DFT results

With HSE, we obtain for AlIrMoW (space group F-43m) an E_f of -0.37 eV per atom.
With AM05, we obtain for Al2ScSi (space group Cmcm) an E_f of -0.40 eV per atom.
In the lab, AgReO4 (I41/a) shows a formation enthalpy of -176 kcal/mol (298 K). Calculations on AgReO4 (space group I-4) with AM05 (remark: doubtful: it includes the strain energy of another functional's geometry) yield an E_f of -1.21 eV per atom.
With PET-OMat-S (machine-learned potential), we obtain for NbWAl (space group Cmcm) an E_f of -0.09 eV per atom.
With r²SCAN, we obtain for Li2KCsO2 (space group Cm) an E_f of -1.51 eV per atom.
With LDA, we obtain for Al2B3P5 (space group Imm2) (remark: doubtful: it includes the strain energy of another functional's geometry) an E_f of -0.35 eV per atom.
With PET-OMat-S (machine-learned potential), we obtain for CaSiP2 (space group I-42d) an E_f of -0.68 eV per atom.
Calculations on SnSi2Ge3N8 (space group Pm) with LDA yield an E_f of -0.68 eV per atom.
Calculations on Ba4SiGeO8 (space group Pmn2_1) with r2SCAN+rVV10 yield an E_f of -3.05 eV per atom.
With PET-OMat-S (machine-learned potential), we obtain for Hf3Ti6CN2 (space group C2/m) an E_f of -0.84 eV per atom.
With r²SCAN, we obtain for TiLiNO (space group Pmmn) an E_f of -2.29 eV per atom.
With LDA, we obtain for PdZn2 (space group Fm-3m) an E_f of -0.19 eV per atom.
Calculations on Mg4CdS2Se3 (space group R3m) with GGA-PBEsol yield an E_f of -1.14 eV per atom.
Calculations on TiRuCoGa (space group F-43m) with RPA@r2SCAN yield an E_f of -0.61 eV per atom.
With LAK, we obtain for MoTiC (space group Cm) an E_f of -0.50 eV per atom.
Calculations on Zr3As2O3 (space group Cmcm) with LDA (remark: doubtful: it includes the strain energy of another functional's geometry) yield an E_f of -2.19 eV per atom.